## CrGa15Bi8P8 in C2, monoclinic
r2SCAN+rVV10 results
remark: the magnetic order is undecided
maximum on-site magnetic moment: 3.16 μ_B
volume magnetization μ0M: 0.04 T
magnitude of the spin polarization at the Fermi level: 94 %
energy gain of the FM state over the most stable alternative spin configuration: 2 meV per magnetic atom

## NaAg7Al8S16 in I-4, tetragonal, spin polarization neglected
DFT-r2SCAN results
ΔHf: -0.98 eV/atom

## Ca2ZnS3 in Cc, monoclinic
r2SCAN+rVV10 results
net magnetic moment μ: 0.00 Bohr magnetons per atom

## InSe in I4/mcm, tetragonal
r2SCAN+rVV10 results
mass density: 5.88 g/cm^3
energy above the convex hull of competing phases: 98 meV per atom
atomisation energy per atom: 3.23 eV/atom
measured: InSe (phase not stated): density 5.55 g/cm³

## calcite-type GaBO3, face: (1 0 4), atoms: as cut
a search for surface states (r2SCAN) results
theoretical surface band gap: 3.34 eV

## ErIrSn in P-62m, hexagonal
DFT-r2SCAN results
bulk modulus K: 134 GPa

## ScSbS3 in Pnma, orthorhombic
r2SCAN+rVV10 results
bulk modulus K: 39 GPa

## pyrochlore Y2Ge2O7
G0W0 with the Bethe-Salpeter equation (from r2SCAN) results
remark: estimated for the indirect exciton, with the direct one at 5.74 eV
theoretical optical band gap (G0W0-BSE): 5.57 eV

## Sc2Ge2O7(101) surface in P2_1/m, monoclinic
r2SCAN+rVV10 results
γ_surf: 1.11 J/m2

## ZnGa2GeN4(110) surface in Pmn2_1, orthorhombic, against: GaN
r2SCAN+rVV10 results
ionization energy (IE) calculated with a semilocal XC functional: 6.04 eV
electron affinity χ from a semilocal functional: 3.72 eV

## Ge4TeSe3 in Pmn21, (310) surface
r2SCAN+rVV10 results
γ_surf: 0.34 J/m2

## CaAl2Ge2 in P-3m1, trigonal
DFT-r2SCAN results
net magnetic moment μ: 0.00 Bohr magnetons per atom

## LaAsS in Pnma, orthorhombic
DFT-r2SCAN results
elongation of the equilibrium morphology: 1.05
Wulff shape flatness: 1.29
Wulff area fraction of the main facet family: 47 %
average surface energy γ_avg of the Wulff particle: 0.673 J/m2
formation energy at a particle size of 5 nm: -1.766 eV/atom
sphericity of the equilibrium crystal shape: 0.90

## Li6Cu7(0001) surface in R-3m, rhombohedral
DFT-r2SCAN results
remark: on (0001), with the saddle 0.64 eV below the gas
DFT-r2SCAN reaction barrier for H2O dissociation starting from the free molecule and clean surface: 0.00 eV

## Ho6NiBi2(11-20) surface in P-62m, hexagonal
DFT-r2SCAN results
γ_surf: 0.96 J/m2

## Mg16MnCo15Ge16 in I-42m
DFT-r2SCAN results
cell volume per atom: 15.3 Å3/atom

## Cs2GaF5 in Pnma, orthorhombic
r2SCAN+rVV10 results
bulk modulus K: 39 GPa

## TiAlSi in Cmcm
DFT-r2SCAN results
mass density: 3.83 g/cm^3
energy above the convex hull of competing phases: 55 meV per atom
atomisation energy per atom: 4.82 eV/atom
N(EF): 0.37 per eV per atom

## orthorhombic CaCl2 in Pnnm, orthorhombic
r2SCAN+U ΔSCF, scaled to measurement results
estimated lowest 4f→5d absorption energy of Ce³⁺: 3.65 eV

## ordered Ga0.75Al0.25N in Pm, monoclinic, rhodium replacing gallium
the study of a defect in HSE06 (with r2SCAN's lattice and size correction) results
EC − ED (HSE06): 2.20 eV
acceptor transition level of the defect above the valence band maximum (HSE06): 2.23 eV
HSE06 ionization energy of the deepest defect level, measured from the nearer band edge: 1.53 eV

## RbCdHfF7(010) surface in Cmcm, orthorhombic
DFT-r2SCAN results
adsorption energy of NH3 calculated with this run's functional: -0.88 eV

## HfTa2Te6 in P-31m, trigonal
r2SCAN+D4 results
net magnetic moment μ: 0.00 Bohr magnetons per atom

## inverse trirutile Cr2WO6 in P42/mnm
r2SCAN+U results
theoretical E_gap: 1.78 eV

## NdBiO4 in C2/c, monoclinic
DFT-HSE06 results
remark: 4f levels left out
theoretical direct gap Eg^dir: 2.38 eV